According to DFT (r2SCAN), the (112) surface of CaLaGaHfO6 [Pc] has an E$_{surf}$ of 1.35 J m⁻².